First-principles data

L12 MnPt3 in Pm-3m
functional: r2SCAN-L
density of states within about 0.4 eV of the Fermi level: 0.780 states/eV per atom
spin polarisation near the Fermi level: 21.63 %
largest spin moment on one atom: 3.914 μB
experiment: ordered moment 3.6 μB (Cu3Au type, for Mn, 77 K, atomically ordered)

Heusler AlCo2Ti in Fm-3m, Zr at the Ti position (Zr_Ti), substituted fraction x = 1/8
functional: r²SCAN
density of states within about 0.4 eV of the Fermi level: 0.356 states/eV per atom
spin polarisation near the Fermi level: 81.72 %
net spin moment of the cell: 8 μB
largest spin moment on one atom: 0.825 μB

trigonal Pd2RhY3Mg3 in P31m, neutral Pd vacancy (V_Pd), 27-atom host supercell
functional: r2SCAN+rVV10
density of states within about 0.4 eV of the Fermi level: 0.699 states/eV per atom

trigonal In2PtMg6 in P31m, Cd at the In position (Cd_In), substituted fraction x = 1/12
functional: HSEsol
density of states within about 0.4 eV of the Fermi level: 0.307 states/eV per atom

cubic NbTiBa2O6 in Fm-3m, neutral H interstitial defect (H_i), 30-atom host supercell
functional: r²SCAN
density of states within about 0.4 eV of the Fermi level: 0.257 states/eV per atom

cubic ZrScBa2O6 in Fm-3m, Hf at the Zr position (Hf_Zr), substituted fraction x = 1/4
functional: PBEsol
density of states within about 0.4 eV of the Fermi level: 0.716 states/eV per atom

Zr12In3Ga in P4/mmm
functional: r2SCAN+SOC
density of states within about 0.4 eV of the Fermi level: 0.869 states/eV per atom

monoclinic Ni4PtCoFe6 in Cm
functional: HSE06
density of states within about 0.4 eV of the Fermi level: 0.384 states/eV per atom
spin polarisation near the Fermi level: -43.87 %
largest spin moment on one atom: 3.381 μB

tetragonal Nb5Te4 in I4/m, P at the Te position (P_Te), substituted fraction x = 1/12
functional: rev-vdW-DF2
density of states within about 0.4 eV of the Fermi level: 0.619 states/eV per atom

trigonal In3Pd2PtY3 in P31m
functional: MS-B86bl
density of states within about 0.4 eV of the Fermi level: 0.634 states/eV per atom

tetragonal Ga2AgSe4 in P-42m, In at the Ag position (In_Ag), substituted fraction x = 1/4
functional: r2SCAN+SOC
density of states within about 0.4 eV of the Fermi level: 0.361 states/eV per atom

triclinic ordered Mg2In2.5Ga0.5 in P-1, neutral antisite In on the Mg sublattice (In_Mg) (next to 1 Ga, 8 In and 3 Mg), 30-atom host supercell
functional: r2SCAN+D3(BJ)
density of states within about 0.4 eV of the Fermi level: 0.367 states/eV per atom

trigonal VZr2CN2 in P3m1
functional: vdW-DF-cx
density of states within about 0.4 eV of the Fermi level: 0.429 states/eV per atom

tetragonal ordered Hf0.875Ti0.125C in P4/mmm
functional: rev-vdW-DF2+U
density of states within about 0.4 eV of the Fermi level: 0.144 states/eV per atom

La2AuAl6Ge4 in R-3m, neutral Al-on-Au antisite, 52-atom cell
functional: r2SCAN+D3(BJ)-ATM
density of states within about 0.4 eV of the Fermi level: 0.300 states/eV per atom

tetragonal Al8Si in I4/mmm, Tl at the Al position (Tl_Al) (next to 10 Al and 2 Si), substituted fraction x = 1/64
functional: PBEsol
density of states within about 0.4 eV of the Fermi level: 0.409 states/eV per atom